1. YGeO3 (No. 92): r2SCAN meta-GGA calculated band gap 3.97 eV
2. PdH2S4O14 (No. 14): r2SCAN+rVV10 formation energy -1.18 eV per atom
3. CsFeMoO5 (No. 62): r2SCAN meta-GGA largest atomic moment 3.48 μB, magnetisation 0.00 T, lead of parallel spins over the best other order -347 meV per magnetic atom
4. Fe2GeO5 (Pbam): HSE06 hybrid DFT largest atomic moment 4.03 μB, magnetisation 0.00 T, lead of parallel spins over the best other order -201.9 meV per magnetic atom
5. NbCr4Al7 (No. 123): r2SCAN meta-GGA formation energy -0.21 eV per atom
6. TaWO4 (No. 31): r2SCAN+U largest atomic moment 1.32 μB, magnetisation 0.08 T, size of the spin polarisation at Fermi level 32 %, lead of parallel spins over the best other order -32.1 meV per magnetic atom
7. SrSiN2 (No. 122): r2SCAN meta-GGA density 4.55 g/cm³, energy above competing phases 58 meV/atom, cohesive energy 5.33 eV/atom
8. NiAu2As2 (No. 123): r2SCAN+rVV10 density 11.63 g/cm³, energy above competing phases 250 meV/atom, cohesive energy 3.66 eV/atom, states at Fermi level 0.37 per eV per atom
9. SrCaAu2As2 (P63/mmc): r2SCAN meta-GGA volume 23.6 Å³ per atom
10. Ti15CrC16 (No. 229): r2SCAN meta-GGA volume 10.1 Å³ per atom
11. Rb13Fe17O32 (No. 1): r2SCAN+U formation energy -1.72 eV per atom
12. CdSnSb2 (I-42d), (001) surface: r2SCAN+rVV10 surface energy 0.64 J/m²
13. Bi4Fe2O9 (No. 5): r2SCAN+rVV10 largest atomic moment 3.57 μB, magnetisation 0.00 T, lead of parallel spins over the best other order -310 meV per magnetic atom
14. CuPI5 (P-42m): r2SCAN+rVV10 net magnetic moment 0.00 μB per atom
15. NiTeSe5 (P1): r2SCAN+rVV10 density 5.69 g/cm³, energy above competing phases 89 meV/atom, cohesive energy 3.05 eV/atom, states at Fermi level 0.13 per eV per atom
16. Nb2SiO5 (No. 2): r2SCAN meta-GGA formation energy -2.68 eV per atom
17. AgAl3O5 (No. 187): r2SCAN meta-GGA formation energy -2.74 eV per atom
18. Co4GeSi (No. 55): r2SCAN meta-GGA volume 11.0 Å³ per atom
19. CuAlCrO4 (No. 15): r2SCAN+U density 5.02 g/cm³
20. CuZn2O3 (Imm2): r2SCAN meta-GGA density 6.62 g/cm³, energy above competing phases 143 meV/atom, cohesive energy 3.76 eV/atom
21. Ca2MnAl3 (P63/mmc), (10-10) surface: r2SCAN meta-GGA surface energy 0.91 J/m²
22. La2Fe2GaGe2Si (P1): r2SCAN meta-GGA volume 19.8 Å³ per atom
23. MnInSi (No. 4): r2SCAN meta-GGA largest atomic moment 2.87 μB, magnetisation 0.00 T, size of the spin polarisation at Fermi level 0.00 %, lead of parallel spins over the best other order -24 meV per magnetic atom
24. VCr3Ni3 (P21/m), no spin: r2SCAN meta-GGA volume 11.1 Å³ per atom